Simulation summary

Task: estimate the r²SCAN result for lanthanum nickel silver antimonide (La2Ni3AgSb4) in P-4m2, tetragonal.
Answer: Ag 4d orbital occupancy per atom 9.8, centre of gravity of the occupied Ag 4d states with respect to the Fermi energy -5.76 eV, Sb 5s orbital occupancy per atom 1.6, centre of gravity of the occupied Sb 5s states with respect to the Fermi energy -10.07 eV, Sb 5p orbital occupancy per atom 3.6 and centre of gravity of the occupied Sb 5p states with respect to the Fermi energy -3.70 eV

Q: What does HSE give for K2SiCl6 in Fm-3m, cubic?
A: The calculated band gap is 4.30 eV.

Q: What does r2SCAN shifted to the HSE06 gap give for lithium uranium tin selenide (Li2USnSe4) in P2/m, monoclinic?
A: The refractive index n at 589 nm for polarisation normal to (100) is 2.75, the RI at 589 nm (along c) is 3.06 and the refractive index at 589 nm for light polarized along b is 3.67.

Q: What does r2SCAN+rVV10 give for C6H12F6O8S4Sr in C2/c, monoclinic?
A: The G is 8.6 GPa, the Young's modulus is 21.7 GPa, the ν is 0.26, the ρ is 2.19 g cm⁻³, the B is 14.8 GPa and the universal elastic anisotropy (AU) is 0.48.

Task: estimate the r2SCAN+U result for NiSr2SbO6 in I4/m, tetragonal.
Answer: abs(CQ) for Ni 5.87 MHz, highest ν_NQR(Ni) 2.93 MHz, electric field gradient (EFG) Vzz at antimony nuclei -8.90 ×10²¹ V/m², ηQ(Sb) 0.00, abs(CQ) for Sb 117 MHz and highest ν_NQR(Sb) 35.1 MHz

Task: estimate the HSE result for CuBaSbTe3 in P21/m, monoclinic.
Answer: calculated direct gap Eg^dir 1.12 eV, calculated energy gap including spin-orbit interaction 0.85 eV and calculated smallest same-k valence-to-conduction gap with SOC 0.86 eV

Q: What does r²SCAN give for yttrium gallium silicide (Y4GaSi3) in Pmm2, orthorhombic?
A: The total magnetic moment per atom is 0.01 Bohr magnetons per atom.

Task: estimate the r²SCAN result for Rh2PtSb in Immm.
Answer: electric field gradient (EFG) Vzz at rhodium nuclei 1.26 ×10²¹ V/m², ηQ(Rh) 0.20, electric field gradient (EFG) Vzz at antimony nuclei 13.8 ×10²¹ V/m², ηQ(Sb) 0.34, abs(CQ) for Sb 181 MHz and highest ν_NQR(Sb) 53.2 MHz

Task: estimate the r²SCAN result for InRbP2O7 in P21/c, monoclinic.
Answer: abs(CQ) for In 54.6 MHz and highest ν_NQR(In) 9.07 MHz

Q: What does r²SCAN give for Ga2MoO10Se2 in Pnma, orthorhombic?
A: The me* along a is 3.4 m_e, the me*[001] is 5.2 m_e and the effective mass of electrons along the crystallographic b axis is 20 m_e.

Q: What does r2SCAN+rVV10 give for K3Pu3SbSe8 in R-3m?
A: The enthalpy of formation is -1.51 eV atom⁻¹.

Task: estimate the r²SCAN result for manganese boride (MnB) in I41/amd, tetragonal.
Answer: reflectance (λ = 450 nm) 50 %, reflectance (λ = 550 nm) 55 %, reflectance (λ = 633 nm) 55 % and reflectance (λ = 650 nm) 55 %

Task: estimate the r²SCAN result for the Cu-Ag-Zn compound CuAg8Zn2 in C2/m, monoclinic.
Answer: imaginary dielectric function ε2 (interband only) at 0.5 eV 49, imaginary dielectric function ε2 (interband only) at 0.75 eV 20, imaginary dielectric function ε2 (interband only) at 1 eV 7.6, imaginary dielectric function ε2 (interband only) at 1.25 eV 3.9, imaginary dielectric function ε2 (interband only) at 1.5 eV 2.6 and imaginary dielectric function ε2 (interband only) at 2 eV 1.5

Task: estimate the r²SCAN result for the Sc-Co-Rh-Pd compound Sc4CoRh2Pd in R-3m, rhombohedral.
Answer: bulk modulus B0 127 GPa

Task: estimate the r²SCAN result for the Sr-In compound SrIn5 in P6/mmm, hexagonal.
Answer: Sr 4d contribution to N(EF) in states per eV per Sr atom 0.46, In 5s contribution to N(EF) in states per eV per In atom 0.090 and In 5p contribution to N(EF) in states per eV per In atom 0.36

Q: What does r²SCAN give for barium calcium rhenium nitride (BaCaReN3) in P63/mmc, hexagonal?
A: The hole effective mass mh* in the (001) plane is 19 m_e and the mh* (∥ c) is 0.31 m_e.